First-principles data

Task: estimate the SevenNet-l3i5 (machine-learned potential) result for Sr2ZrTaO6 [Fm-3m].
Answer: volume 14 Å³/atom

Q: What does DFT (PBEsol) give for HfPdCdAl [F-43m]?
A: The calculated band gap is 0.0 eV.

Q: What does rVV10 give for C$_{5}$F$_{2}$BrI$_{2}$N [P2$_{1}$/c]?
A: The density is 3.455 g/cm³, the mean distance to the nearest neighbour is 1.545 Å, the lattice constant a is 7.092 Å, the lattice constant b is 13.15 Å, the lattice constant c is 10.66 Å and the β of the conventional cell is 120.5 °.

Q: What does r2SCAN meta-GGA give for Zn2GaMg [Pmma] (+2% uniaxial strain along [001], other dimensions held)?
A: The density of states within about 0.2 eV of the Fermi level is 0.302 states/eV per atom, the energy relative to the unstrained cell is 2.366 meV/atom and the uniaxial stress, positive in tension is 2.388 GPa.

Q: What does MS-PBEl give for Co2Cu4Al9 [P-3m1]?
A: The density of states within about 0.4 eV of the Fermi level is 0.234 states/eV per atom.

Task: estimate the HSE06 hybrid DFT result for LaCo$_{2}$Ga$_{2}$ [P4/nmm].
Answer: calculated band gap 0.0 eV

Task: estimate the DFT (PBEsol) result for Sr$_{2}$LuBiO$_{6}$ [C2/m] (remark: doubtful).
Answer: mean electron mass 0.47 m_e

Q: What does HSE12 give for CuCd$_{2}$InS$_{4}$ [Cm]?
A: The calculated smallest direct gap is 1.504 eV and the median energy of the optical transitions is 6.857 eV.

Task: estimate the BEEF-vdW result for CoRuNi$_{2}$ [Pm].
Answer: net moment 0.5 μB/atom

Task: estimate the LAK result for LuTaO$_{4}$ [Cmc2$_{1}$] (under uniaxial strain of +2% in the [001] direction).
Answer: calculated band gap 4.2 eV

Q: What does HSEsol give for RuNi$_{2}$Pt$_{2}$Pd [P4/mmm] (under biaxial strain of -1% in the (001) plane)?
A: The net moment is 0.5 μB/atom.

Q: What does HSE06 hybrid DFT give for NaGdRuH$_{6}$ [F$\bar{4}$3m] (remark: doubtful: it includes the strain energy of another functional's geometry)?
A: The energy of formation is -0.6 eV/atom.